First-principles data

compound  system  theory  remark  thermochemical threshold E_th(0 K) [eV]
dissociation of an isolated BClI molecule into BCl and I⁻ upon capture of a free electron  -  r²SCAN-D4//ωB97X-D3(BJ)  not checked against measurements  -0.68
gas-phase EI fragmentation OsO₄ + e⁻ → [OsO₃]⁺ + O + 2e⁻  -  B2GP-PLYP-D3(BJ)//ωB97X-D3(BJ)  not checked against measurements; spin-contaminated  16.19
the gas-phase ion-pair formation e⁻ + CuF(vtms) → CuF⁻ + SiMe3(vinyl)⁺ + e⁻  vtms: vinyltrimethylsilane  r²SCAN-D4//ωB97X-D3(BJ)  not checked against measurements  9.69
the gas-phase dissociative electron attachment e⁻ + WHF2 → WHF + F⁻  -  CCSD(T)//ωB97X-D3(BJ)  not checked against measurements; a ground state's spin is unsure  2.50
gas-phase ion-pair formation e⁻ + CoCp(CO)(PH3) → Co(CO)(PH3)⁺ + Cp⁻ + e⁻  -  B2GP-PLYP-D3(BJ)//ωB97X-D3(BJ)  not checked against measurements  8.74
gas-phase dissociative electron attachment e⁻ + SiH3(nBu) → SiH3 + nBu⁻  -  ωB97M-V//ωB97X-D3(BJ)  not checked against measurements  3.69
gas-phase electron-impact dissociative ionization SnOI + e⁻ → O⁺ + SnI + 2e⁻  -  PBE0-D3(BJ)//ωB97X-D3(BJ)  not checked against measurements  17.15
gas-phase dissociative electron attachment e⁻ + Ta(NtBu)(NEtMe)3 → Ta(NtBu)(NEtMe)2 + NEtMe⁻  -  PBE0-D3(BJ)//ωB97X-D3(BJ)  not checked against measurements  3.39
the gas-phase dissociative electron attachment e⁻ + AlCpCl2 → AlCl2 + Cp⁻  -  CCSD(T)//ωB97X-D3(BJ)  not checked against measurements  1.62
the gas-phase dissociative electron attachment e⁻ + InCl3(NCMe) → InCl3⁻ + MeCN  NCMe: acetonitrile  B2GP-PLYP-D3(BJ)//ωB97X-D3(BJ)  not checked against measurements  -1.45
the gas-phase ion-pair formation e⁻ + AlCl(NCO) → Al(NCO)⁺ + Cl⁻ + e⁻  -  PBE0-D3(BJ)//ωB97X-D3(BJ)  not checked against measurements  8.67
gas-phase dissociative ionization e⁻ + c-C4H2F4 → C4HF4 (SMILES FC1(F)[C]=CC1(F)F) + H⁺ + 2 e⁻  parent molecule: 3,3,4,4-tetrafluorocyclobutene  CCSD(T)//ωB97X-D3(BJ)  -  18.59
the gas-phase dissociative ionization e⁻ + TiCl(OMe)2 → Ti(OMe)2 + Cl⁺ + 2 e⁻  -  CCSD(T)//ωB97X-D3(BJ)  not checked against measurements  17.90
gas-phase dissociative ionization e⁻ + Hf(MeCp)2(OMe) → Hf(MeCp)(OMe) + MeCp⁺ + 2 e⁻  -  r²SCAN-D4//ωB97X-D3(BJ)  not checked against measurements; a ground state's spin is unsure  12.18
gas-phase dissociative ionization e⁻ + Mg(NH2)(NEt2) → Mg(NEt2) + NH2⁺ + 2 e⁻  -  ωB97M-V//ωB97X-D3(BJ)  not checked against measurements  14.84
gas-phase dissociative electron attachment e⁻ + Rh(dmae)2 → Rh(dmae) + dmae⁻  dmae: 2-dimethylaminoethoxo  r²SCAN-D4//ωB97X-D3(BJ)  not checked against measurements; a ground state's spin is unsure  3.31
gas-phase electron-impact dissociative ionization YOF + e⁻ → O⁺ + YF + 2e⁻  -  B2GP-PLYP-D3(BJ)//ωB97X-D3(BJ)  not checked against measurements  19.79
dissociative (e,2e) ionization of gas-phase Ir(SiH₃)(CO)₂ to SiH₃⁺ and neutral Ir(CO)₂  -  r²SCAN-D4//ωB97X-D3(BJ)  not checked against measurements; includes a large, rough spin-orbit shift  11.20
the gas-phase dissociative ionization e⁻ + TiFCl2 → TiFCl + Cl⁺ + 2 e⁻  -  B2GP-PLYP-D3(BJ)//ωB97X-D3(BJ)  not checked against measurements  17.55
dissociative (e,2e) ionization of gas-phase Be(OH)₂ to OH⁺ and neutral Be(OH)  -  r²SCAN-D4//ωB97X-D3(BJ)  not checked against measurements  18.64
electron-impact ion-pair formation from gas-phase Mg(SH)₂ yielding Mg(SH)⁺ and SH⁻  -  r²SCAN-D4//ωB97X-D3(BJ)  not checked against measurements  8.61
the gas-phase ion-pair formation e⁻ + BMe(NEt2) → BMe⁺ + NEt2⁻ + e⁻  -  r²SCAN-D4//ωB97X-D3(BJ)  not checked against measurements  12.03
Ru⁻ formation from gaseous Ru(OAc) by electron attachment with loss of neutral OAc  -  B2GP-PLYP-D3(BJ)//ωB97X-D3(BJ)  not checked against measurements; an atom's spin-orbit lowering may be too small  2.75
gas-phase EI fragmentation WH₂Cl₄ + e⁻ → [WH₂Cl₃]⁺ + Cl + 2e⁻  -  B2GP-PLYP-D3(BJ)//ωB97X-D3(BJ)  not checked against measurements  10.91
gas-phase dissociative electron attachment e⁻ + Cr(acac) → Cr + acac⁻  acac: acetylacetonato  r²SCAN-D4//ωB97X-D3(BJ)  not checked against measurements  0.65
gas-phase EI fragmentation MgI(OH) + e⁻ → [Mg(OH)]⁺ + I + 2e⁻  -  PBE0-D3(BJ)//ωB97X-D3(BJ)  not checked against measurements  10.93
the gas-phase dissociative electron attachment e⁻ + RhS → Rh⁻ + S  -  PBE0-D3(BJ)//ωB97X-D3(BJ)  not checked against measurements; an atom's spin-orbit lowering may be too small  2.64
reaction Ni(CO)₃(NH₃)(g) + e⁻ → Ni(CO)₂(NH₃)⁺(g) + CO(g) + 2e⁻  -  B2GP-PLYP-D3(BJ)//ωB97X-D3(BJ)  not checked against measurements; the double hybrid and the other functionals disagree  9.80
gas-phase dissociative electron attachment e⁻ + PHMe → PH + CH3⁻  -  B2GP-PLYP-D3(BJ)//ωB97X-D3(BJ)  not checked against measurements  2.83
gas-phase dissociative electron attachment e⁻ + Ir(hfac)(C2H4)2 → Ir(hfac)(C2H4)⁻ + C2H4  hfac: hexafluoroacetylacetonato  B2GP-PLYP-D3(BJ)//ωB97X-D3(BJ)  not checked against measurements  0.46
gas-phase DEA pathway from H₃PO₄ to the fragment anion OH⁻ and its neutral counterpart PO(OH)₂  parent molecule: phosphoric acid  r²SCAN-D4//ωB97X-D3(BJ)  not checked against measurements  3.27
the gas-phase ion-pair formation e⁻ + OsO2F2 → OsO2F⁺ + F⁻ + e⁻  -  B2GP-PLYP-D3(BJ)//ωB97X-D3(BJ)  not checked against measurements  10.05